Computed values

Compound & Space group & Case & Functional & Lowest zone-center optical phonon frequency (negative if imaginary) [1/cm] \\
\hline
ordered MoS$_{0.5}$SeTe$_{0.5}$ & Pm & ε$_{biax}$ = -2% in the (001) plane & SevenNet-l3i5+D3(BJ) (machine-learned potential) & 85.10 \\
Ca$_2$AuGa & Fm-3m & - & vdW-DF3-opt1 & 71.53 \\